* V_O near the orthorhombic HfO₂(100)/amorphous Al₂O₃ interface, 5.8 Å into orthorhombic HfO₂ from interface 2, site bonded to 3 Hf: HISS (remark: one site in one model; shallow levels aren't counted) stable charge with the Fermi level at the VBM of orthorhombic HfO2 2 e, stable charge with the Fermi level at the CBM of orthorhombic HfO2 -2 e
* V_O + F near the interface of o-HfO₂(100) on amorphous SiO₂, 0.7 Å deep in the o-phase HfO₂, relative to interface 1: HSE06 (remark: one site in one model; shallow levels aren't counted) stable charge with the Fermi level at the VBM of orthorhombic HfO2 1 e, stable charge with the Fermi level at the CBM of orthorhombic HfO2 -1 e